crystal & case & method & remark & average bond length for the stretching mode [angstrom] \\
\hline
α-cristobalite SiO2(101) with a single-silanol density of 4.9 nm⁻² & band of the symmetric N-C stretch of CH3 bonded to N (mixed with the N-N stretch of NH bonded to Hf and N; one mode per cell) at the reacting site after the step O-HfCl3* + Me2NNH2 → O-HfCl2(NHNMe2)* + HCl (earlier: HfCl4 binds at O-H and loses Cl as HCl), 1.6 nm² cell & rev-vdW-DF2 & the product may have lower forms & 1.475 \\